Within B3LYP-D4/C-PCM with no outer waters, aqueous [Ti(C2H8O7P2)(OH)2(H2O)2]²⁺ (octahedral, singlet, ligand bound by 2 phosphoryl O, protonated at alcohol O and phosphoryl O ×4; ligand, in any protonation state: 1-hydroxyethane-1,1-diphosphonate) is found to have a maximum harmonic frequency ω_max of 3806 1/cm. the uncharged aqueous species [Cr(C2H5O7P2)(H2O)4] (octahedral, quartet, ligand bound by 2 phosphoryl O, protonated at alcohol O and phosphoryl O; ligand, in any protonation state: 1-hydroxyethane-1,1-diphosphonate) was studied in B3LYP-D4/C-PCM with no outer waters, where its maximum harmonic frequency ω_max equals 3804 1/cm. Within B3LYP-D4/C-PCM with no outer waters, aqueous [Fe(C3H4N2)2(OH)(H2O)3]²⁺ (octahedral, sextet, ligand bound by 2 ring N, protonated at ring N ×2; ligand, in any protonation state: imidazole) is found to have a maximum harmonic frequency ω_max of 3824 1/cm. [Mn(C2H5O7P2)(H2O)4]⁻(aq) (octahedral, sextet, ligand bound by 2 phosphoryl O, protonated at alcohol O and phosphoryl O; ligand, in any protonation state: 1-hydroxyethane-1,1-diphosphonate) was studied in B3LYP-D4/C-PCM with no outer waters, where its maximum harmonic frequency ω_max equals 3832 1/cm. aqueous [Zr(C2H3O2)2(OH)3]⁻ (distorted pentagonal bipyramidal, singlet, ligand bound by 4 carboxyl O; ligand, in any protonation state: acetate) was studied in B3LYP-D4/C-PCM with no outer waters, where its maximum harmonic frequency ω_max equals 3841 1/cm. aqueous [Ru(C6H4O2)2(OH)(H2O)]²⁻ (octahedral, doublet, ligand bound by 4 phenolic O; ligand, in any protonation state: catecholate) was studied in B3LYP-D4/C-PCM with no outer waters, where its maximum harmonic frequency ω_max equals 3807 1/cm. the uncharged aqueous species [Ga(C10H13N2O8)(H2O)] (octahedral, singlet, ligand bound by 2 amine N and 3 carboxyl O, protonated at carboxyl O; ligand, in any protonation state: ethylenediaminetetraacetate) was studied in B3LYP-D4/C-PCM with no outer waters, where its maximum harmonic frequency ω_max equals 3760 1/cm. aqueous-phase [Co(C2H3N3)2(H2O)4]3+ (octahedral, singlet, ligand bound by 2 ring N, protonated at ring N ×2; ligand, in any protonation state: 1,2,4-triazole) was studied in B3LYP-D4/C-PCM with no outer waters, where its maximum harmonic frequency ω_max equals 3771 1/cm. [Sn(H3SiO4)(OH)4(H2O)]⁻(aq) (octahedral, singlet, ligand bound by 1 O, protonated at O ×3; ligand, in any protonation state: silicate) was studied in B3LYP-D4/C-PCM with no outer waters, where its maximum harmonic frequency ω_max equals 3818 1/cm. Within B3LYP-D4/C-PCM with no outer waters, [Ce(C2H6O7P2)(OH)(H2O)5]⁺ dissolved in water (dodecahedral, singlet, ligand bound by 2 phosphoryl O, protonated at alcohol O and phosphoryl O ×2; ligand, in any protonation state: 1-hydroxyethane-1,1-diphosphonate) is found to have a maximum harmonic frequency ω_max of 3826 1/cm. Within B3LYP-D4/C-PCM with no outer waters, aqueous [Cr(C3H2O4)(OH)(H2O)3] (octahedral, quartet, ligand bound by 2 carboxyl O; ligand, in any protonation state: malonate) is found to have a maximum harmonic frequency ω_max of 3814 1/cm. Within B3LYP-D4/C-PCM with no outer waters, the uncharged aqueous species [Ta(C5H9NO2)(OH)5] (octahedral, singlet, ligand bound by 1 carboxyl O, protonated at amine N; ligand, in any protonation state: L-prolinate) is found to have a maximum harmonic frequency ω_max of 3834 1/cm.